DFT results

| crystal | symmetry | system | method | result |
|---|---|---|---|---|
| MgCdCu3Al | P63mc | - | PBEsol+D3 | calculated band-gap energy 0.00 eV |
| InBa$_{2}$SbP | P2$_{1}$/m | pressure: 1 GPa | r²SCAN | volume 35.2 Å^3/atom |